Simulation summary

compound	space group	method	remark	energy relative to the composition-weighted average of ZnGaAlS₄ and ZnGaAlO₄ in their I4̄ forms [meV/atom]
ZnGaAlSO3	P1	MS-PBEl	doubtful: it includes the strain energy of another functional's geometry	24.53